| Formula | Case | Functional | Remark | Result |
|---|---|---|---|---|
| (0001) surface of α-quartz (SiO2) with 9.7 geminal silanol groups per nm² | C atom (in C12H33N4Zr; bonded to 3 H and N; one of 4 alike) of reacted Zr(NEtMe)4 (turned into C12H33N4Zr (with H from the slab, on O)), adsorbed at a surface density of 0.70 × 10¹⁴ per cm² | HSE06 ΔSCF on r2SCAN+rVV10 geometries | not checked against measurements; other products may be lower | core-level C 1s binding-energy shift (relative to C bonded to 3 H and N in gaseous Zr(NEtMe)4, a mean over 4 such atoms) -0.11 eV |
| hydroxylated α-Al2O3(0001) surface with 15.3 bridging OH groups per nm² | C atom (bonded to 2 H, N and C) of intact adsorbed AlH3(NEtMe2), adsorbed at a surface density of 0.73 × 10¹⁴ per cm² | HSE06 ΔSCF on r2SCAN+rVV10 geometries | not checked against measurements | core-level C 1s binding-energy shift (relative to C bonded to 2 H, N and C in gaseous AlH3(NEtMe2)) -1.18 eV |